{"formula": "monoclinic hafnia", "sg": "P21/c", "case": "Ta(Hf)–S(O)", "xc": "HSE06", "remark": "some electrons of S_O–Ta_Hf(-2) may be the host's own; a level of S_O–Ta_Hf may be missing", "E_b for S(O)^{-} + Ta(Hf)^{-} → (S(O)–Ta(Hf))^{2-} (energy released on pairing) [eV]": 0.63}